DFT results

At the LDA level, ordered PbSnAs0.5Sb1.5 (C2/m) shows a volume per atom of 27.8 Å^3/atom.